Co<sub>5</sub>Al (P-62m), at 4 GPa by LDA → mean density of states in a window of roughly ±0.2 eV centred on E<sub>F</sub> 1.336 states/eV per atom, degree of spin polarisation around E<sub>F</sub> -57.44 %, maximum atom-resolved spin moment 1.314 μ_B